Simulation summary

tetragonal W2MoGe3Si3 (I4mm) by DFT-LDA -> average DOS within approximately ±0.2 eV of the Fermi level 0.182 states/eV per atom
cubic Si7C (P-43m) by GFN1-xTB (tight binding) -> average DOS within approximately ±0.2 eV of the Fermi level 0.141 states/eV per atom